DFT results

| crystal | symmetry | system | theory | result | expt. |
|---|---|---|---|---|---|
| PbSnMgTe₃ | Imm2, orthorhombic | - | PET-OMat-S (machine-learned potential) | volume 31.9 Å³ per atom | - |
| ZrIr₇ | Fm-3m, cubic | - | PET-OMat-S (machine-learned potential) | volume 15.1 Å³ per atom | - |
| CaAg₂GeS₄ | I-42m, tetragonal | - | PET-MAD-S 1.6 (machine-learned potential) | lowest optical phonon at the zone centre (negative if imaginary) -38.55 cm⁻¹ | - |
| SrHg₂Ga₂ | P4/nmm, tetragonal | - | r2SCAN | theoretical band gap 0.00 eV | - |
| HfCrRuAl | F-43m, cubic | +2.4% biaxial strain in the (111) plane | PBEsol+DMFT | largest lasting moment of a d shell in the paramagnet 3.162 μB; largest instantaneous moment of a d shell 3.445 μB | - |
| Y₂BiO₂ | I4/mmm, tetragonal | +2.4% uniaxial strain along [100] | HSE06 | theoretical band gap 0.00 eV | unstrained Y2BiO2 (I4/mmm): band gap = 0 eV (a metal, no gap) |
| HgCdSeTe | R3m, rhombohedral | on the lattice of HgMgSeTe | r2SCAN | lowest optical phonon at the zone centre (negative if imaginary) 19.06 cm⁻¹ | - |
| NbMnAl | P6₃/mmc, hexagonal | on the lattice of NbMnGa | LDA | magnetic moment 0.58 μB per atom | - |
| CrVHfN3 | P3m1 | - | PBEsol | bulk modulus 273 GPa | - |
| Zr₄BN₃ | Pm-3m, cubic | - | LDA | density of states within about 0.2 eV of the Fermi level 0.323 states/eV per atom | - |
| VTiTaB₃ | Imm2, orthorhombic | - | PET-OMat-S (machine-learned potential) | lowest optical phonon at the zone centre (negative if imaginary) 195.9 cm⁻¹ | - |
| HfGe3O8 | P-1 | P-1 order with 41% unlike pairs | HSE06 | density 7.379 g/cm³; mean distance to the nearest neighbour 1.860 Å; lattice constant a 6.497 Å; lattice constant b 6.779 Å; lattice constant c 6.983 Å | - |
| In₃AlP₃As | Cm, monoclinic | -1.2% biaxial strain in the (010) plane | r2SCAN | longest distance from Al to its first shell of neighbours 2.439 Å; strain normal to the (010) plane 0.843 % | - |
| Nb4P5 | I4/m | - | r2SCAN-L | density of states within about 0.2 eV of the Fermi level 0.556 states/eV per atom | - |
| RhGa | P213 | -1% biaxial strain in the (001) plane | optPBE-vdW | energy relative to the unstrained cell 2.548 meV/atom; mean in-plane stress, positive in tension -2.625 GPa | - |
| C₁₀H₆O₂ | P-1, triclinic | at 0.5 GPa | r2SCAN+D3(BJ) | volume 9.4 Å³ per atom | - |